{"compound": "amorphous oxide with a metal composition of In:Ga:Zn = 10:1:1", "system": "O atom (bonded to 4 In at 2.07 to 2.31 Å), defect-free, quenched sample 1", "method": "r2SCAN", "remark": "such values missed their lab check; a learned potential made the glass", "electric quadrupole coupling constant C_Q of the O-17 nucleus [MHz]": 2.37, "η_Q": 0.79}
{"compound": "gas-phase silylation Co(tmeda)Cl2 + SiH4 → Co(tmeda)(SiH3)Cl + HCl", "system": "tmeda: tetramethylethylenediamine", "method": "ωB97X-D3(BJ)", "activation entropy at 298 K and 1 bar (from separated reactants, quartet path) [J/(mol K)]": -144.6, "zero-point contribution to the activation enthalpy (from separated reactants, quartet path) [kJ/mol]": -3.8}
{"compound": "amorphous oxide with a metal composition of In:Ga:Zn = 2:1:2", "system": "O atom (bonded to 2 In, 1 Ga and 1 Zn; 3.84 Å from the defect) at an O vacancy (charge 0; the missing O was bonded to 1 In and 2 Ga; nearest metals Ga at 1.2 Å, In at 1.9 Å, Ga at 2.1 Å, Ga at 3.3 Å and Zn at 3.4 Å)", "method": "r2SCAN", "remark": "such values missed their lab check; a learned potential made the glass; it may ionize in a larger cell", "electric quadrupole coupling constant C_Q of the O-17 nucleus [MHz]": 3.19, "η_Q": 0.38}
{"compound": "AlSb", "space_group": "F-43m", "system": "Te-for-Sb substitution (Te_Sb), charge +1, no free-carrier scattering", "method": "HSE06 (partly with r2SCAN force constants) + T-matrix and Boltzmann transport", "remark": "the same calculation in r2SCAN missed its lab check on dopants that give free carriers; the defect's scattering is probably a little low", "lattice thermal conductivity κ_L (300 K, 1e17 defects/cm³) [W m-1 K-1]": 68.6, "phononic thermal conductivity at 300 K with 1 × 10¹⁸ defects per cubic centimeter [W m-1 K-1]": 68.4, "κ_ph (T = 300 K, n_def = 1 × 10¹⁹ cm⁻³) [W m-1 K-1]": 67.2, "lattice heat conductivity for 1 × 10²⁰ defects per cubic centimetre at 300 K [W m-1 K-1]": 58.4, "lattice part of the thermal conductivity at 300 K with 1 × 10²¹ defects per cm³ [W m-1 K-1]": 35.0}
{"compound": "Si3N4/Al0.25Ga0.75N (polar faces)", "system": "N atom (bonded to 1 N at 1.61 Å and 3 Si at 1.74 to 1.99 Å; 1.6 Å from the defect's centre; 4.7 Å into the amorphous Si3N4 from the interface at the metal face (0001) of Al0.25Ga0.75N) at an N dangling bond (backed by two Si) (charge +1; 3.5 Å into the amorphous Si3N4 from the interface at the metal face (0001) of Al0.25Ga0.75N) in a stack", "method": "PBEsol ΔSCF on HSE06 geometries", "remark": "atoms' shifts narrowly missed their lab check; one small model of the interface; includes this model's interface dipole", "N 1s XPS chemical shift relative to the average binding energy inside defect-free Al0.25Ga0.75N [eV]": 2.72, "initial-state term of the N 1s XPS chemical shift, measured from the mean peak position within the Al0.25Ga0.75N layer of the defect-free model [eV]": 2.71, "screening contribution to the N 1s core-level shift, referenced to the average inside the Al0.25Ga0.75N without the defect [eV]": 0.01}
{"compound": "the reaction Ti(N(CH3)2)3Cp(g) + 2 SiHCl3(g) + 3 H2(g) → TiSi2(s) + 3 CH3NCH2(g) + 5/2 C2H4(g) + 6 HCl(g)", "method": "ωB97M(2) with measured sublimation enthalpies and rev-vdW-DF2's formation energy of the solid", "remark": "the same calculation in ωB97M-V missed its lab check", "reaction enthalpy ΔH at T = 298 K [eV]": 8.09}
{"compound": "adsorbed CH2 on a bare monoclinic ZrO2 (-111) surface", "system": "coverage 0.75 per nm², intact", "method": "r2SCAN+rVV10", "q_ads (Bader, net) [e]": 0.11, "vacuum level shift ΔE_vac due to adsorption [eV]": 0.00, "absolute Hirshfeld spin moment of the adsorbate [μB]": 0.00}
{"compound": "periodic bulk crystal of LaF3", "space_group": "P-3c1", "system": "etch reaction LaF3(s) + 3 HBr(g) → LaBr3(g) + 3 HF(g)", "method": "r2SCAN+rVV10", "overall reaction energy, normalised to the number of atoms removed [eV]": 4.54}
{"compound": "Al2Ti", "space_group": "Cmmm", "system": "Ti on Al's site, the 2d Al site, with the a axis shorter than b", "method": "r2SCAN + defect scattering theory", "remark": "not checked against measurements; it's magnetic in only some functionals", "orientationally averaged specific residual resistivity (dilute limit) [μΩ cm per at.%]": 19.1, "a-axis residual resistivity per atomic percent in the dilute limit [μΩ cm per at.%]": 10.1, "dilute-limit defect resistivity per at.% for current along b [μΩ cm per at.%]": 18.7, "dilute-limit defect resistivity per at.% for current along c [μΩ cm per at.%]": 28.6}
{"compound": "bare anatase TiO2(001) surface", "system": "etch step CHF3(g) → CF2 (near the surface, with no covalent bond to it) + F (on 1 Ti) + H (on 1 O) (CHF3 breaking its C-F bond), 1.28 nm² cell", "method": "HSE06-D3(BJ)//r2SCAN+rVV10", "remark": "not checked against measurements", "binding energy of the reactant on the surface before reaction (negative if bound) [eV]": -0.56, "ΔE from the separated reactants to the product [eV]": -0.06}
{"compound": "β-Tl", "system": "r2SCAN structure", "method": "HSE06 + Boltzmann transport with a constant mean free path", "remark": "the same calculation in r2SCAN missed its lab check; the lattice has imaginary phonons at 295 K in one or more functionals", "295 K Hall concentration (unsigned, from the mean Hall coefficient) [×10²² cm⁻³]": 11.0, "Hall mobility at 295 K divided by the mean free path in nm [cm²/(V s)]": 0.598}
{"compound": "non-crystalline InGaZnO4 formed by cooling at 270 kelvin per picosecond", "system": "Zn atom (bonded to 4 O at 1.87 to 2.09 Å), defect-free, quenched sample 4", "method": "r2SCAN", "remark": "such values missed their lab check; a learned potential made the glass", "nuclear quadrupole coupling constant C_Q of ⁶⁷Zn [MHz]": 34.5, "η_Q": 0.79}